DFT results

At the WC level, SnGeSi4N8 in Pm (remark: doubtful: it includes the strain energy of another functional's geometry) shows a formation energy referenced to the P21/m phases of GeSi₂N₄ and SnSi₂N₄ of 20.11 meV/atom.